Simulation summary

With r2SCAN, we obtain for Y4SiS3 [I4/mmm] a modulus of rigidity (G) of 59 GPa and a Young's modulus of elasticity of 145 GPa.

With r2SCAN, we obtain for Th2Au3Al4Si2 [Cmmm] a modulus of rigidity (G) of 67 GPa and a Young's modulus of elasticity of 171 GPa.